DFT results

We ran HSE06 ΔSCF on r2SCAN+rVV10 geometries on an N atom (bonded to 2 C and Sn, and to Ga of the surface; one of 2 alike) of intact adsorbed Sn(NMe2)4 on amorphous InGaZnO4 with 6.9 OH per nm² (coverage 0.86 per nm²) (remark: not checked against measurements; one small patch, and a learned potential made the glass; the surface is metastable, as it has a lower form; at best metastable, as a reacted form is lower) and found that its N 1s binding energy shift with respect to N bound to 2 C and one Sn in gas-phase TDMASn is 0.50 eV.
When the etch step (*O)3SiF + HF(g) → (*O)2SiF2 + *OH (HF breaking the Si-O back bond, with a neighbouring group of the surface as the proton's relay) on amorphous SiO2 slab with an areal density of 4.1 OH per nm² (initial bond lengths at one Si site: Si–F 1.59 Å, Si–O 1.60, 1.63, 1.63 Å, cell area 1.45 nm²) is calculated with transition-state theory on RPBE//r2SCAN+rVV10 (remark: r2SCAN+rVV10 missed its lab check on barriers; one patch of a glass that a learned potential made; one site of one small amorphous model; the reference surface relaxed to a lower form; the surface is metastable, as it has a lower form), the log10 of the rate in s⁻¹ at which a free site reacts over the barrier with the gas at 1 Torr, 25 °C is -26.1, the log10 of the rate in s⁻¹ at which a free site reacts over the barrier with the gas at 1 Torr, 250 °C is -14.2, the log10 of the rate in s⁻¹ at which a free site reacts over the barrier with the gas at 1 Torr, 600 °C is -7.8, the log10 k_ads→TS (s⁻¹) at 25 °C, adsorbed state as reactant is -19.7 and the log10 k_ads→TS (s⁻¹) at 250 °C, adsorbed state as reactant is -6.0.
When the gas-phase dissociation GeH(NMe2)2⁻ → GeH(NMe2)⁻ + NMe2 is calculated with ωB97M-V//ωB97X-D3(BJ) (remark: not checked against measurements), the D(0 K) is 2.67 eV.
We ran CCSD(T)//ωB97X-D3(BJ) on the gas-phase dissociative electron attachment e⁻ + PhNHMe → C6H6N⁻ (SMILES [NH]c1ccccc1) + CH3 (parent molecule: N-methylaniline) (remark: not checked against measurements) and found that its thermochemical onset at 0 K is 1.44 eV.
We ran rev-vdW-DF2//r2SCAN+rVV10 on the reaction N-H* + Mo(cht)(CO)3 → N-Mo(CO)3(cht·H)* (Mo(cht)(CO)3 = tricarbonyl(cycloheptatriene)molybdenum) on a-Si3N4 with 4.3 NH2/nm² and 4.3 NH/nm² (surface cell area 1.16 nm²) (remark: not checked against measurements; its edge-sharing tetrahedra may be unusually reactive; one patch of a glass that a learned potential made; the slab has a lower form) and found that its reaction energy before product desorption, relative to the separated reactants is 0.44 eV.
We ran PBEsol on randomly placed Cl atoms on N sites in Mo2N [I41/amd] (12.0 per 100 lattice sites, or 36% of the N sites) (remark: the perfect host distorts too; even the perfect host changes shape in PBEsol, so it may not keep this structure; the lattice partly rebuilt itself on relaxing; a cell changed shape, which a film might not allow; not fully relaxed) and found that its typical nearest-neighbour Cl–Cl separation is 2.76 Å, its typical shortest Cl–N distance for each Cl atom is 2.79 Å, its typical shortest Cl–Mo distance for each Cl atom is 2.36 Å, its typical nearest-neighbour N–N separation is 2.87 Å, its typical shortest N–Mo distance for each N atom is 2.05 Å and its typical nearest-neighbour Mo–Mo separation is 2.63 Å.
We ran RPBE ΔSCF on r2SCAN+rVV10 geometries on a Cl atom (bonded to 3 Ru of the surface) of reacted AlMeCl2 (split into CH3AlCl (on Ru) and Cl (on Ru)) on adsorbate-free Ru(0001) (surface concentration Γ = 0.99 nm⁻²) (remark: not checked against measurements; other products may be lower) and found that its core-level Cl 2p3/2 binding-energy shift (relative to Cl bonded to Al in gaseous AlMeCl2, after adding the adsorbate-free surface's work function) is -2.04 eV.
We ran RPBE on molybdenum (Mo) [No. 229] ([110] compression with full transverse and shear relaxation) (remark: not checked against measurements) and found that its theoretical compressive strength at the first true-stress peak is 29.4 GPa and its engineering compressive strain at the ideal compressive strength is 12 %.
When the breaking of the Ga-P bond in a cluster model of GaP, GaCl2(H2O)-PH2, on reaction with HBr in the aqueous phase (with 3 extra waters treated explicitly, 1 mol L⁻¹ preassembled etchant, metal first coordinates the incoming group) is calculated with r2SCAN-D4/SMD//B3LYP-D4 (remark: this method missed its lab check; the change with temperature is unreliable; the metal has fewer neighbors than in many solids, so may react far more easily than its film; the metal may hold too few waters; ωB97M-V's barriers on metals are below measured ones), the log10 of the Eyring rate constant per bond (s⁻¹) at 80 °C and 1 M preassociated etchant is 7.5.
We ran HSE06-D3(BJ)//r2SCAN+rVV10 on the reaction C3H8(g) → CH(CH3)2* + H* (dissociative adsorption) at two neighbouring top atoms (bare C and bare C) on otherwise H-covered 4H-SiC(000-1) (0.98 nm² supercell) (remark: r2SCAN+rVV10 missed its lab check on barriers; a lower path may exist; a spin crossing wasn't calculated) and found that its activation energy with respect to the adsorbed reactant is 0.48 eV, its E_TS − E(separated reactants) is 0.08 eV, its reverse reaction barrier is 3.31 eV and its overall activation energy, largest rise from any state to a later one is 0.48 eV.
We ran harmonic transition-state theory on RPBE//rev-vdW-DF2 on CN dissociation (CN* → C* + N*) on Rh(111) with atomic carbon preadsorbed at 4.0 nm⁻² (supercell area of 1.01 nm²) (remark: the layer rearranges into a higher form than its reference, and a lower one may exist) and found that its log10 of the forward rate constant in s⁻¹ at 200 °C is -7.7, its log10 of the forward rate constant in s⁻¹ at 300 °C is -4.3 and its log10 of the forward rate constant in s⁻¹ at 400 °C is -1.9.
When the vapor-phase ligand metathesis of TiBr4 with SiCl4 giving TiBr3Cl and SiBrCl3 is calculated with r2SCAN-D4//ωB97X-D3(BJ) (remark: not checked against measurements), the 298 K reaction enthalpy is 7.8 kJ mol⁻¹.
When the dissociation of CoHF2 into CoF2 and H in the gas phase is calculated with ωB97M-V//ωB97X-D3(BJ) (remark: not checked against measurements), the bond dissociation energy at 0 K is 1.19 eV.
When NbCl5 + N2H4 → Nb(NH2NH)Cl4 + HCl (gas-phase protonolysis) is calculated with ωB97X-D3(BJ), the length of the newly formed Nb–N bond in the first product is 1.93 Å, the Mayer bond order of the new Nb-N bond in the first product is 1.50, the partial atomic charge (Hirshfeld) on Nb in product 1 is 0.73 e, the H-Cl bond length in the second product (bond formed by the reaction) is 1.28 Å and the H–Cl Mayer bond order in the second product (new bond) is 0.99.
When the reaction SiH2Cl2(g) → SiH2Cl* + Cl* (dissociative adsorption) at the two atoms of one dimer (bare Si and bare Si) on H-passivated Si0.25Ge0.75(001)-2×1, except at the reaction site (2.51 nm² supercell) is calculated with HSE06-D3(BJ)//r2SCAN+rVV10 (remark: not checked against measurements; one random arrangement of the alloy), the precursor-state adsorption energy before reaction (negative = bound) is -0.60 eV and the reaction energy relative to the separated reactants is -2.53 eV.
When Ga migration by the vacancy mechanism in CuAl2 [I4/mcm] (on Al's site, paired with a vacancy of Al, rich limits set by the pure elements or spontaneous vacancies, ignoring other compounds) is calculated with PBEsol on r2SCAN geometries (remark: the same calculation in r2SCAN missed its lab check; an upper bound; diffusion in real samples may be far faster), the diffusion activation energy at the equilibrium vacancy concentration under Cu-rich conditions is 1.80 eV and the diffusion activation energy at the equilibrium vacancy concentration under Al-rich conditions is 2.06 eV.